First-principles data

According to PBEsol+DMFT, Cd substituting for Mn in VCr2Mn in I4/mmm (1 in 8) has a largest lasting magnetic moment of any d shell in the paramagnetic regime of 0.279 μB and a largest equal-time local magnetic moment of any d shell of 2.035 μB.
According to PBEsol+DMFT, a (11-20)-oriented NiTeS2 surface in R-3m, no. 166 (film 3.4 angstroms in thickness) has a largest lasting magnetic moment of any d shell in the paramagnetic regime of 0.166 μB, a largest equal-time local magnetic moment of any d shell of 1.115 μB and a quasiparticle mass renormalisation of 1.279.
At the PBEsol+DMFT level, a neutral native tantalum interstitial (Ta_i) in TaMo2VS8 in P-6m2, no. 187 (36-atom host supercell) shows a largest lasting magnetic moment of any d shell in the paramagnetic regime of 0.566 μB and a largest equal-time local magnetic moment of any d shell of 1.843 μB.
At the PBEsol+DMFT level, La2HfRuAs2O2 in P-4m2 shows a largest lasting magnetic moment of any d shell in the paramagnetic regime of 0.196 μB, a largest equal-time local magnetic moment of any d shell of 1.528 μB and a quasiparticle mass renormalisation of 1.173.
According to PBEsol+DMFT, a neutral gold monovacancy (V_Au) (14-fold site) in Au4Ti3 in I4/mmm, no. 139 (35-atom host supercell) has a largest lasting magnetic moment of any d shell in the paramagnetic regime of 0.500 μB and a largest equal-time local magnetic moment of any d shell of 1.705 μB.
At the PBEsol+DMFT level, a neutral Ni vacancy in GdNi2 in Fd-3m (24-atom cell) shows a largest lasting magnetic moment of any d shell in the paramagnetic regime of 0.056 μB and a largest equal-time local magnetic moment of any d shell of 1.026 μB.
According to PBEsol+DMFT, Pt substituting for Pd in delafossite PdCoO2 in R-3m (25% Pt) has a largest lasting magnetic moment of any d shell in the paramagnetic regime of 0.063 μB and a largest equal-time local magnetic moment of any d shell of 1.035 μB.
At the PBEsol+DMFT level, AlNi2Y2 in Immm, no. 71 shows a largest lasting magnetic moment of any d shell in the paramagnetic regime of 0.063 μB, a largest equal-time local magnetic moment of any d shell of 1.005 μB and a quasiparticle mass renormalisation of 1.149.
At the PBEsol+DMFT level, a neutral barium monovacancy (V_Ba) (site 1 of 2) in Fe2YBa3O9 in P-3m1, no. 164 (30-atom host supercell) shows a largest lasting magnetic moment of any d shell in the paramagnetic regime of 3.067 μB and a largest equal-time local magnetic moment of any d shell of 3.308 μB.
At the PBEsol+DMFT level, a neutral calcium monovacancy (V_Ca) in Co4LaCaP4 in P4/mmm, no. 123 (40-atom host supercell) shows a largest lasting magnetic moment of any d shell in the paramagnetic regime of 0.337 μB and a largest equal-time local magnetic moment of any d shell of 1.404 μB.
At the PBEsol+DMFT level, Cu2Y2O5 in C2/m, no. 12 (remark: doubtful: the run may have ended in a false, metastable or unconverged electronic or spin state) shows a largest lasting magnetic moment of any d shell in the paramagnetic regime of 0.539 μB, a largest equal-time local magnetic moment of any d shell of 0.868 μB and a quasiparticle mass renormalisation of 5.373.
At the PBEsol+DMFT level, a lithium dopant on a platinum site (Li_Pt) in fct PtCo (site fraction 1/16) shows a largest lasting magnetic moment of any d shell in the paramagnetic regime of 1.450 μB and a largest equal-time local magnetic moment of any d shell of 1.855 μB.
According to PBEsol+DMFT, a (100)-oriented Mn2BaPAs surface in I4mm, no. 107 (film 5.7 angstroms in thickness) has a largest lasting magnetic moment of any d shell in the paramagnetic regime of 3.176 μB and a largest equal-time local magnetic moment of any d shell of 3.384 μB.
According to PBEsol+DMFT, a neutral O interstitial in Ca2MnWO6 in P21/c (40-atom cell) (remark: not the ground state) has a largest lasting magnetic moment of any d shell in the paramagnetic regime of 4.793 μB and a largest equal-time local magnetic moment of any d shell of 4.814 μB.
According to PBEsol+DMFT, Rh7Co in Fm-3m (remark: not the ground state) has a largest lasting magnetic moment of any d shell in the paramagnetic regime of 1.076 μB and a largest equal-time local magnetic moment of any d shell of 1.750 μB.
At the PBEsol+DMFT level, WCr3 in Fm-3m shows a largest lasting magnetic moment of any d shell in the paramagnetic regime of 0.123 μB, a largest equal-time local magnetic moment of any d shell of 2.001 μB and a quasiparticle mass renormalisation of 1.206.
According to PBEsol+DMFT, copper molybdate-III (remark: not the ground state) has a largest lasting magnetic moment of any d shell in the paramagnetic regime of 0.877 μB and a largest equal-time local magnetic moment of any d shell of 0.966 μB.
According to PBEsol+DMFT, Al2Co5Ir in Amm2, no. 38 has a largest lasting magnetic moment of any d shell in the paramagnetic regime of 0.690 μB and a largest equal-time local magnetic moment of any d shell of 1.559 μB.
At the PBEsol+DMFT level, a (110)-oriented CuPtCo surface in I4mm, no. 107 (film 11.3 angstroms in thickness) shows a largest lasting magnetic moment of any d shell in the paramagnetic regime of 1.697 μB, a largest equal-time local magnetic moment of any d shell of 1.907 μB and a quasiparticle mass renormalisation of 4.822.
At the PBEsol+DMFT level, a neutral gold monovacancy (V_Au) in NiAuSb in F-43m, no. 216 (24-atom host supercell) shows a largest lasting magnetic moment of any d shell in the paramagnetic regime of 0.087 μB and a largest equal-time local magnetic moment of any d shell of 0.970 μB.
According to PBEsol+DMFT, a neutral palladium monovacancy (V_Pd) (site 1 of 4) in Pd9MnCa2 in P4/mmm, no. 123 (24-atom host supercell) has a largest lasting magnetic moment of any d shell in the paramagnetic regime of 4.098 μB and a largest equal-time local magnetic moment of any d shell of 4.170 μB.
At the PBEsol+DMFT level, Ti2PSe2 in R-3m shows a largest lasting magnetic moment of any d shell in the paramagnetic regime of 0.079 μB, a largest equal-time local magnetic moment of any d shell of 1.549 μB and a quasiparticle mass renormalisation of 1.124.
At the PBEsol+DMFT level, Co3Si in P6_3/mmc, no. 194 shows a largest lasting magnetic moment of any d shell in the paramagnetic regime of 0.267 μB and a largest equal-time local magnetic moment of any d shell of 1.434 μB.
At the PBEsol+DMFT level, a molybdenum dopant on a gallium site (Mo_Ga) in chalcopyrite copper gallium diselenide (dopant: Mo, 25%) shows a largest lasting magnetic moment of any d shell in the paramagnetic regime of 0.982 μB and a largest equal-time local magnetic moment of any d shell of 1.835 μB.
According to PBEsol+DMFT, Ba2V3O9 in P21 has a largest lasting magnetic moment of any d shell in the paramagnetic regime of 0.991 μB and a largest equal-time local magnetic moment of any d shell of 1.576 μB.
At the PBEsol+DMFT level, a silicon dopant on an arsenic site (Si_As) in GaNi5As in P4/mmm, no. 123 (site fraction 1/4) shows a largest lasting magnetic moment of any d shell in the paramagnetic regime of 0.078 μB and a largest equal-time local magnetic moment of any d shell of 1.003 μB.
According to PBEsol+DMFT, MnTl2Cl2Br4 in I4/mmm, no. 139 has a largest lasting magnetic moment of any d shell in the paramagnetic regime of 3.327 μB and a largest equal-time local magnetic moment of any d shell of 3.535 μB.
At the PBEsol+DMFT level, a cadmium dopant on a copper site (Cd_Cu) in CuYF6 in R-3, no. 148 (site fraction 1/4) shows a largest lasting magnetic moment of any d shell in the paramagnetic regime of 1.767 μB and a largest equal-time local magnetic moment of any d shell of 1.820 μB.
According to PBEsol+DMFT, CrRu5Al4 in P4/mmm has a largest lasting magnetic moment of any d shell in the paramagnetic regime of 0.953 μB, a largest equal-time local magnetic moment of any d shell of 2.224 μB and a quasiparticle mass renormalisation of 1.427.
At the PBEsol+DMFT level, Mo3W2ZrN6 in P312, no. 149 shows a largest lasting magnetic moment of any d shell in the paramagnetic regime of 0.127 μB, a largest equal-time local magnetic moment of any d shell of 1.661 μB and a quasiparticle mass renormalisation of 1.069.
At the PBEsol+DMFT level, ZnTi3C in R-3m, no. 166 shows a largest lasting magnetic moment of any d shell in the paramagnetic regime of 0.156 μB, a largest equal-time local magnetic moment of any d shell of 1.630 μB and a quasiparticle mass renormalisation of 1.247.
According to PBEsol+DMFT, a neutral tantalum monovacancy (V_Ta) (site 1 of 2) in Ta3CrTi2C6 in C2/m, no. 12 (24-atom host supercell) has a largest lasting magnetic moment of any d shell in the paramagnetic regime of 0.694 μB and a largest equal-time local magnetic moment of any d shell of 2.014 μB.